{"compound": "delafossite PdCoO2", "space_group": "R-3m, rhombohedral", "system": "ruthenium-on-palladium substitution, 1 in 7", "method": "DFT-r2SCAN", "substitution energy [eV]": 0.9}
{"compound": "Li7TaO6", "space_group": "R3, rhombohedral", "system": "sodium-on-lithium substitution (site 2 of 3), 1 in 14", "method": "DFT-PBEsol", "substitution energy [eV]": 1.4}
{"compound": "Pb2SnSe2Te", "space_group": "P-3m1, trigonal", "system": "chlorine-on-tellurium substitution, 1 in 4", "method": "DFT-PBEsol", "substitution energy [eV]": -0.6}
{"compound": "PdCoGe", "space_group": "P-62m, hexagonal", "system": "iron-on-cobalt substitution, 1 in 9", "method": "DFT-r2SCAN", "remark": "not the ground state; doubtful: the cells may differ in a second way, such as a distortion that only some of them made, so their differences needn't come from the stated change", "substitution energy [eV]": -0.4}
{"compound": "V3AsN", "space_group": "Cmcm", "system": "O substituting for N, 1 in 6", "method": "DFT-HSE06", "substitution energy [eV]": -0.9}
{"compound": "AgBi2O3F", "space_group": "P2_1/m, monoclinic", "system": "magnesium-on-silver substitution, 1 in 4", "method": "r²SCAN+rVV10", "substitution energy [eV]": -2.8}
{"compound": "Nb5Ir4Zn", "space_group": "P4/mmm, tetragonal", "system": "vanadium-on-niobium substitution (site 2 of 3), 1 in 20", "method": "DFT-PBEsol", "substitution energy [eV]": 0.3}
{"compound": "Cs2OsO2F4", "space_group": "I4/mmm", "system": "N substituting for O, 1 in 8", "method": "DFT-r2SCAN", "substitution energy [eV]": 3.9}
{"compound": "InAl4P2As3", "space_group": "I-4m2, tetragonal", "system": "titanium-on-indium substitution, 1 in 5", "method": "DFT-HSE06", "substitution energy [eV]": -0.4}
{"compound": "AgHg2GaTe4", "space_group": "I-42m", "system": "Tl substituting for Hg, 1 in 8", "method": "DFT-r2SCAN", "substitution energy [eV]": 0.4}
{"compound": "LaYPdCu", "space_group": "F-43m, cubic", "system": "nickel-on-copper substitution, 1 in 8", "method": "r²SCAN+rVV10", "substitution energy [eV]": -0.1}
{"compound": "SnB2TiO6", "space_group": "R-3", "system": "Hf substituting for Ti, 1 in 4", "method": "r²SCAN+rVV10", "substitution energy [eV]": -1.3}
{"compound": "tricopper silicide (Cu3Si)", "space_group": "Pmmn, orthorhombic", "system": "iron-on-copper substitution (site 1 of 2), 1 in 24", "method": "DFT-r2SCAN", "remark": "doubtful", "substitution energy [eV]": 0.3}
{"compound": "3R-molybdenum disulphide", "system": "rhodium-on-molybdenum substitution, 1 in 16", "method": "MS1", "remark": "doubtful: it includes the strain energy of another functional's geometry", "substitution energy [eV]": 4.0}
{"compound": "face-centered cubic rhodium metal", "system": "cobalt substitutional, 1 in 27", "method": "r²SCAN+rVV10", "substitution energy [eV]": 0.3}
{"compound": "Ru2Si", "space_group": "Pnma, orthorhombic", "system": "lithium-on-silicon substitution, 1 in 8", "method": "PET-OMat-S (machine-learned potential)", "substitution energy [eV]": 2.5}
{"compound": "Pd5AgSe", "space_group": "P4/mmm", "system": "Pt substituting for Pd (12-fold site), 1 in 20", "method": "DFT-PBEsol", "substitution energy [eV]": 0.1}
{"compound": "Ge3SiC", "space_group": "Cm, monoclinic", "system": "phosphorus-on-carbon substitution (next to 3 Ge and 1 Si), 1 in 6", "method": "BLYP", "remark": "doubtful: it includes the strain energy of another functional's geometry", "substitution energy [eV]": -1.3}
{"compound": "Mg6Pd2Zn", "space_group": "P-3m1, trigonal", "system": "silver-on-magnesium substitution (next to 3 Mg, 3 Pd and 1 Zn), 1 in 24", "method": "DFT-PBEsol", "remark": "doubtful: the cell, or its vacuum, may be too small for this result", "substitution energy [eV]": -0.2}
{"compound": "half-Heusler MgNiSb", "space_group": "F-43m", "system": "In substituting for Mg, 1 in 8", "method": "DFT-PBEsol", "substitution energy [eV]": 0.5}
{"compound": "Mg3CdSe4", "space_group": "P-43m, cubic", "system": "antimony-on-selenium substitution, 1 in 16", "method": "optB88-vdW", "remark": "doubtful: it includes the strain energy of another functional's geometry", "substitution energy [eV]": 3.2}
{"compound": "Y3Co2Sn3", "space_group": "P-1", "system": "Bi substituting for Sn (3-fold site), 1 in 12", "method": "DFT-PBEsol", "substitution energy [eV]": 0.6}
{"compound": "Zn2In3AlO8", "space_group": "R-3m, rhombohedral", "system": "cadmium-on-indium substitution, 1 in 6", "method": "DFT-HSE06", "remark": "doubtful: it includes the strain energy of another functional's geometry", "substitution energy [eV]": 3.6}
{"compound": "wolframite-type scandium tantalate", "space_group": "P2/c, monoclinic", "system": "platinum-on-scandium substitution, 1 in 4", "method": "DFT (LDA)", "remark": "doubtful: it includes the strain energy of another functional's geometry", "substitution energy [eV]": 9.7}